Simulation summary

crystal  symmetry  system  method  remark  result
La2PtAu2  C2/m  -  r²SCAN  -  mean atoms-in-molecules (AIM) charge on La 1.60 e; mean atoms-in-molecules (AIM) charge on Pt -1.12 e; mean atoms-in-molecules (AIM) charge on Au -1.04 e
LiEuCo4P4  P4/mmm  151Eu Mössbauer spectrum  r²SCAN  -  europium isomer shift referenced to EuF3 -8.4 mm/s; Eu quadrupole interaction eQV_zz -5.03 mm/s; europium electric field gradient (Vzz) -4.00 ×10²¹ V/m²; η of the EFG at Eu 0.00
Y2AgIn3  Fmmm  -  r²SCAN  -  silver electric field gradient (Vzz) 6.99 ×10²¹ V/m²; η of the EFG at Ag 0.02
ScPd2In3  Pmc21  -  r²SCAN  -  mean atomic volume 19.9 Å3/atom
MgMnRh2  P4/mmm  -  r²SCAN  -  B0 152 GPa
CaScIn  P63/mmc  -  r²SCAN  -  stiffness matrix element C11 109 GPa; stiffness matrix element C12 32.5 GPa; stiffness matrix element C13 22.6 GPa; stiffness matrix element C33 69.2 GPa; stiffness matrix element C44 39.0 GPa
CaMgIn4S8  R3m  -  r²SCAN  -  B0 67 GPa
MgAg2Al  P4/mmm  -  r²SCAN  -  Drude plasma frequency 7.26 eV; root-mean-square Fermi velocity 12.7 ×10⁵ m/s; resistivity–mean free path product (ρλ) 12.6 ×10⁻¹⁶ Ω m²; ωp,min 7.01 eV; highest plasma frequency ωp in any direction 7.73 eV; ρ0λ along the best axis 11.4 ×10⁻¹⁶ Ω m²
La2IrPt3Ga4  P-4m2  -  r²SCAN  -  mean Bader atomic volume of lanthanum 20.9 Å³; mean Bader atomic volume of iridium 22.4 Å³; mean Bader atomic volume of platinum 24.3 Å³; mean Bader atomic volume of gallium 13.9 Å³
CaYGa3  Cmcm  -  r²SCAN  -  interband imaginary permittivity ε″ at 0.5 eV 27; interband imaginary permittivity ε″ at 0.75 eV 15; interband imaginary permittivity ε″ at 1 eV 23; interband imaginary permittivity ε″ at 1.25 eV 23; interband imaginary permittivity ε″ at 1.5 eV 17; interband imaginary permittivity ε″ at 2 eV 16
Nb4NiRh4  I4/mmm  -  r²SCAN  -  reflectance dip wavelength 700 nm; reflectance at the dip 59 %
NaMgHgSb  F-43m  -  r²SCAN  -  E(VB) − E(VB−1) 0.80 eV
Bi(SO4)F  C2/m  -  r²SCAN  -  density of states effective mass for electrons 1.3 m₀; effective density of states for electrons at room temperature 3.8e+19 per cm³; energy separation to the next conduction band 0.48 eV; mh* 1.9 m₀; DOS effective mass m*_DOS (holes) 5.4 m₀; VB effective density of states at room temperature 3.2e+20 per cm³
C8H19NO8  P-1  -  r²SCAN+rVV10  -  effective mass of electrons along the crystallographic a axis 6.9 m₀; electron effective mass at 5° from the b axis 23 m₀
LaMoO4F  P21/c  -  r²SCAN  -  mean atoms-in-molecules (AIM) charge on La 2.33 e; mean atoms-in-molecules (AIM) charge on Mo 2.76 e; mean atoms-in-molecules (AIM) charge on O -1.07 e; mean atoms-in-molecules (AIM) charge on F -0.79 e
BaSr2Al2Sb4  C2/m  -  r²SCAN+rVV10  -  Ba 5d partial density of states at the Fermi level per eV per Ba atom 0.017; Sr 4d partial density of states at the Fermi level per eV per Sr atom 0.029; Al 3p partial density of states at the Fermi level per eV per Al atom 0.030; Sb 5s partial density of states at the Fermi level per eV per Sb atom 0.005; Sb 5p partial density of states at the Fermi level per eV per Sb atom 0.055
BaPdCr2O8  P-3  -  r²SCAN  -  mean atomic volume 14.9 Å3/atom
Ca2Ag3Zn  Fmmm  -  r²SCAN  -  bare conduction-electron plasma energy Ep 5.63 eV; lowest bare plasma energy over all polarisations 5.13 eV; lowest-energy plasmon 3.98 eV; spectral width of the transmission window above the plasmon 0.00 eV; quasi-static Q_LSPR (−ε1/ε2) at 633 nm 1.2; absorptance averaged over the solar spectrum in the opaque limit 25 %
Sr2Pb2HoCu3O8  P4/mmm  -  r²SCAN+U  4f levels left out  energy above the convex hull 16 meV atom⁻¹; ρ 7.81 g/cm3; net non-4f magnetic moment 0.00 μB per formula unit; formation enthalpy with spin-orbit coupling -1.974 eV/atom
C8H12CuN18O6  P-1  -  r²SCAN+rVV10  -  energy above the convex hull 432 meV atom⁻¹; cohesive energy (E_coh) 4.42 eV/atom; ρ 2.02 g/cm3
Mn2InO5  Pbam  -  r²SCAN+U  -  stiffness matrix element C44 57.0 GPa; stiffness matrix element C55 77.9 GPa; stiffness matrix element C66 74.8 GPa
Na2UBr6  P-3m1  -  HSE06  -  calculated band gap Eg 2.91 eV
Rb3NpO4  P2/c  -  r²SCAN+U  -  energy above the convex hull 0.0 meV atom⁻¹; ρ 5.77 g/cm3
Sc5Mg5Ag2  C2/m  -  r²SCAN  -  formation enthalpy -0.04 eV/atom
LaYO2Br2  P4mm  -  r²SCAN+rVV10  -  mean Bader atomic volume of lanthanum 18.9 Å³; mean Bader atomic volume of yttrium 14.1 Å³; mean Bader atomic volume of oxygen 12.7 Å³; mean Bader atomic volume of bromine 33.0 Å³
SiSeS  Ima2  -  r²SCAN+rVV10  -  B0 16 GPa
Y2Cu3Ga  Fmmm  -  r²SCAN  -  interband imaginary permittivity ε″ at 0.5 eV 99; interband imaginary permittivity ε″ at 0.75 eV 66; interband imaginary permittivity ε″ at 1 eV 38; interband imaginary permittivity ε″ at 1.25 eV 22; interband imaginary permittivity ε″ at 1.5 eV 16; interband imaginary permittivity ε″ at 2 eV 8.4
MgPtPuO6  P-31c  -  r²SCAN  -  formation enthalpy -2.00 eV/atom
NaAgMn2Cl6  R3  -  r²SCAN+U shifted to the HSE06 gap  -  refractive index for 589 nm light polarised normal to the c axis 1.84; RI at 589 nm (along c) 1.83
LaCu5Zn7  Imm2  -  r²SCAN  -  worst-axis resistivity scaling figure of merit ρ0 × λ 15.0 ×10⁻¹⁶ Ω m²
BaCaBiAmO6  P-1  -  r²SCAN  -  mean atoms-in-molecules (AIM) charge on Ba 1.57 e; mean atoms-in-molecules (AIM) charge on Ca 1.62 e; mean atoms-in-molecules (AIM) charge on Bi 1.98 e; mean atoms-in-molecules (AIM) charge on Am 2.37 e; mean atoms-in-molecules (AIM) charge on O -1.26 e
Mg2Pd3Al5  Cmc21  -  r²SCAN  -  C_abs/V of a small sphere in water (400–700 nm) 16 μm²/μm³; C_abs/V of a small sphere in water (700–1350 nm) 3.8 μm²/μm³